crystal & symmetry & system & theory & result \\
\hline
BaLaY3Si3O13 & P-1 & - & r2SCAN meta-GGA & formation energy -3.54 eV/atom \\
CsZn2Sb2 & I4/mmm & (001) surface plane & r2SCAN meta-GGA & work function 1.30 eV \\